Calculations on an isolated pair of neutral Ge and Bi atoms (lowest electronic state found, head-on collision, by centre-of-mass energy) with scalar-relativistic CCSD(T) (remark: not checked against measurements; lacks spin-orbit coupling, which matters here) yield a r_min at 1 eV of 1.939 Å, a r_min at 3 eV of 1.851 Å, a r_min at 10 eV of 1.673 Å, a r_min at 30 eV of 1.448 Å and a r_min at 100 eV of 1.177 Å. Calculations on rutile-type TiO2 ((001) film strained 25% of the way to the lattice of MoO2, space group I212121, the ideal rutile cell's axes a ≤ b) with r2SCAN+rVV10 (remark: this method missed its lab check; its symmetry isn't settled; r2SCAN+rVV10 missed a lab check of how strain shifts anatase's soft mode; undoped rutile TiO2 comes out much too soft) yield a soft-mode frequency along the a axis of 99 cm-1, an ω_soft (E ∥ b) of 99 cm-1, a c-axis soft-mode frequency of 115 cm-1, a ratio of the soft-mode dielectric strength to the ionic permittivity along a of 0.17, a soft-mode share of the b-axis lattice permittivity of 0.17 and a Δε_soft/ε_ion along c of 0.98. Calculations on NH2O⁻-mediated Si–N bond breaking in the Si(OH)3-N(SiH3)2 cluster model of silicon nitride in water (3 further explicit waters, etchant at 1 mol/L, associative path) with ωB97M-V/C-PCM//B3LYP-D4 (remark: this method missed its lab check; the change with temperature is unreliable; ωB97M-V's Si-N barriers are far below those from measured etch rates) yield a log10(k_Eyring/s⁻¹) per bond at 80 °C with 1 mol/L etchant of 1.6. With HSE06-D3(BJ)//r2SCAN+rVV10, we obtain for the reaction O-H* + O-Zr(NEtMe)3* → (O)2Zr(NEtMe)2* + HNEtMe (later ligand exchange; following O-H* + Zr(NEtMe)4 → O-Zr(NEtMe)3* + HNEtMe; the grafted Zr is bonded to one O of the surface) on amorphous SiO2 surface bearing 4.1 OH groups per nm² (1.45 nm² cell) (remark: not checked against measurements; may be largely strain; one patch of a glass that a learned potential made) a reaction energy ΔEr to the isolated products of -0.06 eV, a pre-desorption reaction energy (to adsorbed products) of -0.67 eV and a product desorption energy of 0.61 eV. Calculations on gaseous AlHMe2 (name: hydridodimethylaluminium (DMAH)) with binary-encounter-Bethe (BEB) theory on Hartree-Fock orbitals with an ωB97M-V threshold (remark: not checked against measurements) yield a total electron-impact ionization cross section Q_ion(100 eV) of 9.14 Å², a total electron-impact ionization cross section Q_ion(200 eV) of 6.95 Å², a total electron-impact ionization cross section Q_ion(500 eV) of 3.94 Å² and a total electron-impact ionization cross section Q_ion(1000 eV) of 2.36 Å². With RPBE on rescaled rev-vdW-DF2 geometries, we obtain for Pd(111) with one Pd atom 4.5 Å below the surface replaced by Ru (remark: the same calculation in rev-vdW-DF2 missed its lab check on pure metals) an E_f(Ru_Pd) with respect to solid Ru and Pd of 0.55 eV. Calculations on the reaction PH3(g) → PH2* + H* (dissociative adsorption; PH2 goes to the Si atom and H to the Ge atom) at two neighbouring rebonded atoms at a step's foot (bare Si and bare Ge) on stepped Si(001)-(2×1) with rebonded SB steps, H-terminated except at the reaction site (4.73 nm² cell) with rev-vdW-DF2//r2SCAN+rVV10 (remark: r2SCAN+rVV10 missed its lab check on barriers) yield a barrier height referenced to the adsorbed state of 0.21 eV, a transition state energy with respect to the isolated reactants of -1.03 eV and a barrier for the reverse reaction of 1.14 eV. Calculations on an O atom (bonded to 2 In and 2 Zn; 3.14 Å from the defect) at an O vacancy holding one H (charge -1; as H on metal; the missing O was bonded to 1 In and 3 Zn; nearest metals Zn at 1.9 Å, Zn at 2.0 Å, Zn at 2.1 Å, In at 2.1 Å and Zn at 3.0 Å) in amorphous In-Zn oxide (In:Zn = 1:3) with HSE06 on r2SCAN geometries (remark: such values missed their lab check; a learned potential made the glass; it may ionize in a larger cell; metals trap two of the electrons, and in HSE06 such forms are almost never as stable as charge +1; the sign means little, as η is near 1) yield a ¹⁷O QCC (C_Q) of 3.74 MHz. Calculations on the Si-N hydrolysis step in acidic wet etching of SiCN (modeled by the Si(CH3)(NH2)2-NHSiH3 cluster) with aqueous H3O⁺ (3 further explicit waters, etchant at 1 mol/L, associative path) with ωB97M-V/SMD//B3LYP-D4 (remark: this method missed its lab check; probably overstates the barrier, as another protonated group would leave first; ωB97M-V's Si-N barriers are far below those from measured etch rates) yield an effective activation Gibbs energy at 25 °C (maximum rise above the lowest preceding minimum, reactants and off-path minima included) of 72.8 kJ/mol and a log10(k_Eyring/s⁻¹) per bond at 25 °C with 1 mol/L etchant of 0.0. With r2SCAN+rVV10, we obtain for regular aluminum-oxygen bond near the interface of amorphous Al2O3 on amorphous In3GaZn2O8 (0.0 Å into the amorphous Al2O3 from interface 1, total charge 0, reaction: among the atoms of Al-O + H2, a step that breaks In-O, In-O, Zn-O, O-Al, O-Al, Al-O and H-H and forms Ga-H, Ga-O, In-H, Zn-O, Zn-O, O-Al, O-H and Al-O) (remark: one path at one site in one model; may include a change elsewhere in the stack; not checked against measurements) an EFS − EIS of 0.35 eV. With HSE06 on r2SCAN geometries, we obtain for an H atom (neighbours Zn at 1.71 Å (which has 4 O), In at 1.88 Å (4 O); nearest O at 2.55 and 2.59 Å) at interstitial H (charge -1; as H on metal; nearest metals Zn at 1.7 Å, In at 1.9 Å, In at 2.8 Å, Zn at 3.0 Å and Zn at 3.2 Å) in amorphous In-Ga-Zn-O (In:Ga:Zn = 3:1:2) (remark: such values missed their lab check, which had only other elements; a learned potential made the glass; usually not the lowest form at this charge; includes a lasting rearrangement of the glass) a ²H quadrupole coupling constant C_Q of 0.053 MHz and an electric field gradient asymmetry parameter of 0.56. With harmonic transition-state theory on r2SCAN+rVV10//rev-vdW-DF2, we obtain for the surface step CH2C(O)CHCO* + O* → CHC(O)CHCO* + OH* on the (10-11) face of ruthenium (remark: the same calculation in rev-vdW-DF2 missed its lab check on barriers) a base-10 logarithm of the per-site forward rate constant in s⁻¹ at 200 °C and unit coverages of -4.7, a base-10 logarithm of the per-site forward rate constant in s⁻¹ at 300 °C and unit coverages of -1.6, a base-10 logarithm of the per-site forward rate constant in s⁻¹ at 400 °C and unit coverages of 0.6 and a log10(k_rev/s⁻¹) at 300 °C, per site at unit coverages of 3.6. With DFT-LDA, we obtain for ZrO2 (polar orthorhombic, No. 29) doped with Al on 12.5% of cation sites and F on 6.25% of anion sites (stress-free, one quasi-random Zr28Al4O60F4 cell, single domain, axis 1 the long one and 3 along the polarization as counted from fluorite) (remark: not checked against measurements; the polar phase is strongly distorted; a more distorted form of the stress-free polar phase is lower) an effective piezoelectric coefficient d33,f of a clamped film along c of -7.76 pm/V. Calculations on the bimolecular gas-phase abstraction step CH3 + GeH4 → CH4 + GeH3 with PW6B95-D3(BJ)//ωB97X-D3(BJ) (remark: the same calculation in ωB97M-V missed its lab check on activation energies) yield an enthalpic barrier at 298 K from infinitely separated reactants along the doublet reaction path of 11.0 kJ/mol. With r2SCAN meta-GGA, we obtain for interstitial hydrogen in amorphous indium gallium zinc oxide (In:Ga:Zn = 1:1:2) (charge -1, as a hydroxyl whose O is bonded to Ga at 1.92 Å, Zn at 2.11 Å, with the next O 2.38 Å from H) (remark: a learned potential made the glass; this method's wavenumbers just missed their lab check) a harmonic O–H bond-stretching wavenumber of 3723 cm-1, a bond length d(O-H) of 0.967 Å and a Bader atomic charge of H of 0.55 e. With BEEF-vdW on rescaled rev-vdW-DF2 geometries, we obtain for one C solute atom at a top-plane substitutional site of the Mo(321) stepped surface (C relaxes off the site) (remark: the same calculation in rev-vdW-DF2 missed its lab check on pure metals) an E_sub (C from CH4(g) − 2 H2(g), Mo to Mo(s)) of 0.96 eV and an E_seg (vs. equivalent site 4.0 Å deep, negative when this site is preferred) of -2.93 eV. Calculations on v_O in rutile (TiO2) (charge +1, spin 1/2, about Cs symmetry, nucleus: O with 3 Ti at 1.75 to 2.03 Å, 2.03 Å from the atom with the most spin) with HSE06 hybrid DFT (remark: the defect's images may have set the spin's place; its structure isn't quite that of the measured centre) yield a ¹⁷O hyperfine coupling (Axx + Ayy + Azz)/3 of 6.15 MHz, a ¹⁷O anisotropic HFCC A_aniso (A∥ = A_iso + 2A_aniso) of -2.41 MHz, a nuclear quadrupole coupling constant of ¹⁷O of 1.37 MHz, an asymmetry parameter η of 0.57, an integrated spin magnetization in the atom's Voronoi volume of 0.013 electrons and a Ns↑ − Ns↓ in the atom's PAW sphere of -0.001 electrons. Calculations on Ru_i in amorphous HfO2 (charge +1, mean over cells' lowest sites) with r2SCAN meta-GGA (remark: a learned potential made the glass) yield a QTAIM charge of Ru of 0.68 e and a net magnetic moment (spin) of 1 μB. Calculations on the gas-phase dissociative ionization e⁻ + Rh(Me-amd) → Rh + Me-amd⁺ (rearranged) + 2 e⁻ (Me-amd: N,N'-dimethylacetamidinato) with B2GP-PLYP-D3(BJ)//ωB97X-D3(BJ) (remark: not checked against measurements; a ground state's spin is unsure; spin-contaminated; an atom's spin-orbit lowering may be too small) yield a thermochemical threshold at 0 K of 11.07 eV. With transition-state theory on r2SCAN+rVV10, we obtain for the reaction HfCl4 → HfCl3* + Cl* at a full inhibitor layer of pivalic acid (bound by tBuCOOH → C5H9O2* + ½ H2; 3.4 per nm²) on clean Cu(111) surface (1.48 nm² cell, gas at 10 Pa) (remark: not checked against measurements; from a constrained structure, not a true saddle; the inhibitors move aside, over an unknown barrier; the top may be a constrained point on the way into the layer; with estimated vibrations) an Arrhenius activation energy at 250 °C, relative to the adsorbed state of 0.88 eV, a log10 A (s⁻¹), reaction from the adsorbed state, 250 °C of 12.1, a log10[k(250 °C)/s⁻¹] for the adsorbed precursor state reacting of 3.6, a base-10 logarithm of the reverse rate coefficient in s⁻¹ at 250 °C of -8.7 and a decadic logarithm of the reaction probability per incident molecule at 250 °C of -10.6. Calculations on the reaction N-SiHCl2* + NH3 → N-SiHCl(NH2)* + HCl (co-reactant's ligand exchange; following N-H* + SiHCl3 → N-SiHCl2* + HCl; the grafted Si is bonded to one NH of the surface) on β-Si3N4(0001), surface coverage 6.0 NH2 nm⁻² and 6.0 NH nm⁻² (1.50 nm² cell) with r2SCAN+rVV10 (remark: this method missed its lab check on barriers) yield a barrier height referenced to the adsorbed state of 0.46 eV, a transition state energy with respect to the isolated reactants of 0.02 eV and an Ea,overall incl. desorption (largest energy increase from any state to a later one) of 0.92 eV. Calculations on gaseous Ru(cod)(CO) (name: carbonyl(1,5-cyclooctadiene)ruthenium) with ωB97X-D3(BJ) yield a minimum center–ligand bond length r(Ru–C) of 1.897 Å, a maximum Ru–C distance (central atom to ligand) of 2.181 Å and a C-Ru-cod angle of 131 degrees. Calculations on the reaction Ir(CH2CHCH2)(CO)3(g) + AlI3(g) + 1/2 H2(g) → IrAl(s) + CH3CHCH2(g) + 3 CO(g) + 3/2 I2(g) with r2SCAN+rVV10//rev-vdW-DF2 (remark: this method missed its lab check, putting depositions too far uphill) yield a reaction energy without zero-point or thermal corrections of 2.43 eV, a free energy of reaction, ΔGr, at 200 °C and a partial pressure of 1 bar for each gas of 0.40 eV, a free energy of reaction, ΔGr, at 300 °C and a partial pressure of 1 bar for each gas of -0.01 eV and a free energy of reaction, ΔGr, at 400 °C and a partial pressure of 1 bar for each gas of -0.40 eV. Calculations on a Si atom (bonded to N and 3 C) of intact adsorbed SiMe3(NMe2) on bare (-111) surface of monoclinic HfO2 (coverage 0.76 per nm²) with PBEsol ΔSCF on r2SCAN+rVV10 geometries (remark: not checked against measurements) yield a chemical shift of the silicon 2p3/2 binding energy relative to Si with one N and 3 C neighbours in N,N-dimethyltrimethylsilylamine vapour of 0.34 eV.